Task: estimate the r2SCAN result for interstitial Ag in alpha-quartz SiO2 [P3221] (net spin 1 μB at charge 0 and 0 μB at charge -1, in a metastable form at charge 0) (remark: one charge is never the lowest (negative U); such values missed their lab check).
Answer: emission bandwidth at 0 K for electron capture by a center of charge 0 0.62 eV and luminescence band width at 0 K for capture of a hole by the defect with charge -1 0.58 eV

Q: What does HSE06 give for Ag at the Si position in β-trisilicon tetranitride [P6_3/m, #176] (N↑ − N↓ equivalent to 1 μB at q = -2 and 0 μB at q = -3) (remark: such values missed their lab check)?
A: The emission bandwidth at 0 K for electron capture by a center of charge -2 is 0.47 eV and the luminescence band width at 0 K for capture of a hole by the defect with charge -3 is 0.48 eV.

Q: What does HISS give for a carbon–silicon divacancy in 4H-carborundum (hk configuration, C(h) and Si(k) sites, total magnetic moment 0 μ_B for q = -2 and 1 μ_B for q = -3) (remark: such values missed their lab check)?
A: The luminescence band width at 0 K for capture of a hole by the defect with charge -3 is 0.39 eV.

Task: estimate the r2SCAN result for Cd on Hf's site in monoclinic HfO2 [P21/c] (net spin 2 μB at charge +2 and 1 μB at charge +1) (remark: the same atoms are lower as another defect; one charge would lose its carrier to a band; depends on the cell's size; such values missed their lab check).
Answer: emission bandwidth at 0 K for electron capture by a center of charge +2 0.37 eV

Q: What does HSE06 give for Ir at the Ga position in monoclinic InGaZnO4 (indium gallium zinc oxide) [P2/m, #10] (cation-ordered structure, total magnetic moment 1 μB for q = +1 and 2 μB for q = 0) (remark: such values missed their lab check)?
A: The luminescence band width at 0 K for capture of a hole by the defect with charge 0 is 0.52 eV.

Q: What does DD-r2SCAN give for interstitial C in AlN (aluminium nitride) (N↑ − N↓ equivalent to 1 μB at q = +1 and 2 μB at q = 0) (remark: the spin is unsure; such values missed their lab check)?
A: The emission bandwidth at 0 K for electron capture by a center of charge +1 is 0.59 eV and the luminescence band width at 0 K for capture of a hole by the defect with charge 0 is 0.67 eV.

Task: estimate the HISS result for Ti at a substitutional site in Si (elemental silicon) (N↑ − N↓ equivalent to 0 μB at q = 0 and 1 μB at q = -1) (remark: such values missed their lab check).
Answer: emission bandwidth at 0 K for electron capture by a center of charge 0 0.08 eV and luminescence band width at 0 K for capture of a hole by the defect with charge -1 0.08 eV

Task: estimate the DD-r2SCAN result for Rh on Zr's site in monoclinic ZrO2 [P21/c] (net spin 1 μB at charge -4 and 0 μB at charge -5, in a metastable form at charge -4) (remark: one charge is never the lowest (negative U); it has rearranged away from the named sites; a lower electronic state was found; one vibration describes it poorly; the host also self-traps holes; such values missed their lab check).
Answer: luminescence band width at 0 K for capture of a hole by the defect with charge -5 0.39 eV

Q: What does HSE06 give for interstitial H in GaN (gallium mononitride) (N↑ − N↓ equivalent to 1 μB at q = 0 and 0 μB at q = -1) (remark: one charge is never the lowest (negative U); such values missed their lab check)?
A: The luminescence band width at 0 K for capture of a hole by the defect with charge -1 is 0.44 eV.

Task: estimate the DD-r2SCAN result for Ir at the Al position in corundum (aluminium oxide) (N↑ − N↓ equivalent to 2 μB at q = +2 and 1 μB at q = +1) (remark: such values missed their lab check).
Answer: emission bandwidth at 0 K for electron capture by a center of charge +2 0.73 eV and luminescence band width at 0 K for capture of a hole by the defect with charge +1 0.68 eV

Task: estimate the DD-r2SCAN result for interstitial H in A-type lanthanum(III) oxide (N↑ − N↓ equivalent to 0 μB at q = +1 and 1 μB at q = 0) (remark: one charge is never the lowest (negative U); the host also self-traps holes; such values missed their lab check).
Answer: luminescence band width at 0 K for capture of a hole by the defect with charge 0 0.48 eV

Q: What does DD-r2SCAN give for a vacancy of Ga in β-Ga2O3 [C2/m] (on the Ga site with 4 O neighbours at a mean 1.84 Å, net spin 1 μB at charge 0 and 2 μB at charge -1, in a metastable form at charge 0) (remark: one charge is never the lowest (negative U); may be a broken-symmetry spin state; the host also self-traps holes; such values missed their lab check)?
A: The luminescence band width at 0 K for capture of a hole by the defect with charge -1 is 0.47 eV.